Simulation summary

La2Zn3Ag5 intermetallic (space group C2, #5) by r2SCAN meta-GGA => D(E) averaged from about 0.4 eV below to about 0.4 eV above EF 0.618 states/eV per atom
Ni2Ge (space group P63/mmc), Be substituting for Ni (14-fold site), 1 in 24 by r2SCAN meta-GGA => D(E) averaged from about 0.4 eV below to about 0.4 eV above EF 0.515 states/eV per atom
Y3ZrRh4 intermetallic (space group P4/mmm, #123) by r2SCAN meta-GGA => D(E) averaged from about 0.4 eV below to about 0.4 eV above EF 0.551 states/eV per atom
CrNi14Ga (space group P4/mmm), neutral Ni vacancy (site 1 of 5), 32-atom cell by r2SCAN+rVV10 => D(E) averaged from about 0.4 eV below to about 0.4 eV above EF 1.049 states/eV per atom, spin polarisation of the electronic states near the Fermi level -39.83 %, total magnetic moment per cell 20.43 Bohr magnetons, highest spin moment of any atom 2.547 Bohr magnetons
Mg2La3Ag intermetallic (space group C2/m, #12), Zr_{La} (next to 4 Ag, 6 La and 4 Mg), on 1 of 12 sublattice sites by HISS => D(E) averaged from about 0.4 eV below to about 0.4 eV above EF 0.827 states/eV per atom
Cu2GeS3 (space group Imm2) by HSE06 hybrid DFT => D(E) averaged from about 0.4 eV below to about 0.4 eV above EF 0.011 states/eV per atom
zirconium zinc antimonide (Zr6ZnSb2) (space group P31m, #157) by DFT (PBEsol) => D(E) averaged from about 0.4 eV below to about 0.4 eV above EF 0.775 states/eV per atom
La3Co2Sn7 (space group P2/m) by HSE06 hybrid DFT => D(E) averaged from about 0.4 eV below to about 0.4 eV above EF 0.464 states/eV per atom
Sr2AgGe2 (space group C2/m) by r2SCAN meta-GGA => D(E) averaged from about 0.4 eV below to about 0.4 eV above EF 0.369 states/eV per atom
TiAl2 intermetallic (space group I41/amd, #141) by r2SCAN meta-GGA => D(E) averaged from about 0.4 eV below to about 0.4 eV above EF 0.416 states/eV per atom
MnFe4PdNi4 intermetallic (space group P4mm, #99), Mo_{Fe} (site 1 of 4), with 25% molybdenum by OFR2 => D(E) averaged from about 0.4 eV below to about 0.4 eV above EF 0.766 states/eV per atom, spin polarisation of the electronic states near the Fermi level -31.58 %, total magnetic moment per cell 14.17 Bohr magnetons, highest spin moment of any atom 3.537 Bohr magnetons
cerium nickel silicide (CeNi9Si2) (space group I41/amd, #141), neutral Ni_{Si}, 24-atom supercell by r2SCAN meta-GGA => D(E) averaged from about 0.4 eV below to about 0.4 eV above EF 1.315 states/eV per atom
A15 Nb3Au, La_{Nb}, with 8.33% lanthanum by HSE06 hybrid DFT => D(E) averaged from about 0.4 eV below to about 0.4 eV above EF 0.757 states/eV per atom
ordered Sn0.1Ge0.9 (space group I-4m2, #119), neutral Va_{Ge} (site 5 of 5), 30-atom supercell by DFT (PBEsol) => D(E) averaged from about 0.4 eV below to about 0.4 eV above EF 0.215 states/eV per atom
V2Ru3 intermetallic (space group I4/mmm, #139), neutral Va_{Ru} (4-fold site), 25-atom supercell by MS0 => D(E) averaged from about 0.4 eV below to about 0.4 eV above EF 0.733 states/eV per atom
lanthanum gold silver silicide (La2Au3AgSi4) (space group P-4m2, #115) by DFT (PBEsol) => D(E) averaged from about 0.4 eV below to about 0.4 eV above EF 0.326 states/eV per atom